DFT results

According to r2SCAN, CrO₃ (space group Ama2) has a static dielectric constant κ of 6.0.

At the r2SCAN level, CaThN₂ (space group R3̄m) shows a formation energy per atom of -1.63 eV atom⁻¹.